Calculated properties

- polarite (Pd2PbBi), r2SCAN cell and atomic positions, with c > a > b: LAK + Boltzmann transport with a constant relaxation time (remark: the same calculation in r2SCAN missed its lab check on Hall coefficients for a constant mean free path; a component's sign depends on the scattering that is assumed) weak-field ordinary Hall coefficient at 295 K with the magnetic field along the a axis -6.07 ×10⁻¹⁰ m³/C, ordinary R_H (B ∥ b, B → 0, 295 K) 1.86 ×10⁻¹⁰ m³/C, normal Hall coefficient at 295 K in a weak magnetic field parallel to c (negative for n-type conduction) -0.537 ×10⁻¹⁰ m³/C, direction-averaged initial slope dρ_H/dB of the ordinary Hall resistivity at 295 K (negative if electron-like) -1.58 ×10⁻¹⁰ m³/C
- a-GaF3, reaction Ga* + 3 F* + Hacac(g) → Ga vacancy + GaF2(acac)(g) + HF(g) at a top Ga atom (originally bonded to 5 F), A = 1.39 nm² per surface cell: r²SCAN+rVV10 (remark: this method missed its lab check on which materials etch; one site of one small amorphous model) overall reaction energy, normalised to the number of atoms removed 2.01 eV
- bare Cu(111) as against amorphous SiO2 with 4.1 × 10¹⁴ OH/cm², initial uptake of tris(dimethylamino)silane with no inhibitor, partial pressure of the precursor: 10 Pa: transition-state theory on optB88-vdW//r²SCAN+rVV10 (no better than guessing on published processes) (remark: r2SCAN+rVV10 missed its lab check on sticking probabilities; first steps on ideal surfaces, not a film's selectivity; one patch of a glass that a learned potential made; the slab has a lower form; this approach missed its lab check on selectivity; uptake on Cu(111) may be too high) log10 of the ratio of the uptake rate on Cu(111) to that on SiO2 at 150 °C 0.1, log10 of the ratio of the uptake rate on Cu(111) to that on SiO2 at 250 °C 0.6, log10 of the ratio of the uptake rate on Cu(111) to that on SiO2 at 350 °C 0.8
- α-quartz SiO2, P-F pair (P_Si–F_O), defect charge +1, electron spin 1/2, point symmetry ~C1: DD-PBE0 on HSE06 geometries (remark: this charge is never the stable one) total fluorine spin population 0.00 electrons, total oxygen spin population 0.41 electrons, total phosphorus spin population 0.59 electrons, total silicon spin population 0.01 electrons
- CoAl in Pm-3m, fluorine trapped by the aluminum vacancy: r²SCAN+rVV10 on rescaled r²SCAN geometries (remark: not checked against measurements; run without spin, though r2SCAN would give the crystal moments; run without spin, though it lies lower with spin) log10 of the vacancy-to-host-atom ratio at which half of the fluorine is trapped at 100 °C -37.5, log10 of the vacancy-to-host-atom ratio at which half of the fluorine is trapped at 400 °C -21.5, log10 of the vacancy-to-host-atom ratio at which half of the fluorine is trapped at 800 °C -14.1
- gaseous TaCl4(acac), name: (acetylacetonato)tetrachlorotantalum: ωB97M-V//ωB97X-D3(BJ) C 2p character of the orbital vacated on vertical ionization 56 %, O 2p character of the orbital vacated on vertical ionization 31 %, Cl 3p character of the orbital vacated on vertical ionization 8 %, rms radius of the orbital vacated by ionization without geometry relaxation 1.9 angstrom
- the reaction Ta((CH3)3CN)(N(CH3)2)(NH3)* → Ta((CH3)3CN)(NH3)* + N(CH3)2* on N-terminated ε-TaN(10-11): harmonic transition-state theory on optB88-vdW//rev-vdW-DF2 (remark: the same calculation in rev-vdW-DF2 missed its lab check on barriers) 200 °C forward rate constant, log10(k/s⁻¹) 4.7, 300 °C forward rate constant, log10(k/s⁻¹) 6.3, 400 °C forward rate constant, log10(k/s⁻¹) 7.4, log10 of the reverse rate constant in s⁻¹ at 300 °C, per site at unit coverages 7.2
- porous OSG (SiCOH) with CH3/Si = 2/3 (Si27C18O45H54 cell), one Ar atom, most favorable site in one cell, center to nearest glass atom 2.91 Å before insertion, shortest contact after insertion 3.00 Å for Ar–H: r²SCAN on r²SCAN+rVV10 geometries (remark: not checked against measurements; the glass is a bond-switching model) solution energy (relative to the free gas, negative if bound) -0.07 eV
- pristine Au(111), ordered monolayer of the alkyne C20H38 (R-C≡CH → RCC* + ½ H2, R = octadecyl), molecular coverage 3.92 nm⁻², 2 per periodic cell: rev-vdW-DF2 (remark: without the herringbone reconstruction) count of tail torsion angles in the gauche state 0 per cell, average number of bonds to the surface 3 per molecule, mean d(C_mol–Au_surf) 2.27 angstrom
- GaP, Cr-for-Ga substitution (Cr_Ga): r²SCAN local magnetic moment on the Cr atom in charge state -1, within its PAW sphere 3.11 Bohr magnetons, local magnetic moment on the Cr atom in charge state -2, within its PAW sphere 3.36 Bohr magnetons
- the gas-phase reaction ZnH(NiPr2) → ZnH2 + iPrN=CMe2: PBE0-D3(BJ) size of the imaginary frequency along the reaction coordinate at the transition state 737 1/cm, transition-state C-H bond length (bond being broken) 1.638 angstrom, transition-state Zn-N bond length (bond being broken) 2.040 angstrom, d(Zn-H) of the forming bond in the transition state 1.695 angstrom
- shorted metal-ferroelectric-metal structure of Pca2_1 Hf0.5Zr0.5O2(111) with Ru(0001) as top and bottom electrodes, 6 cation planes thick, ordered alloy, hcp Ru strained to fit the film, abrupt single-domain model, polarization counted from cubic fluorite, with 1/2 O removed and 1/2 F added for each outermost cation at its top interface, polarized away from the top interface: HSE06 band edges on the r²SCAN+rVV10 line-up (remark: this method missed its lab check) electron barrier height for polarization directed away from the interface 2.02 eV, conduction-band offset from the electrode Fermi level (P toward the interface) 2.47 eV, hole barrier Φ_h at the interface with negative bound polarization charge 3.71 eV, hole barrier height for polarization directed toward the interface 3.26 eV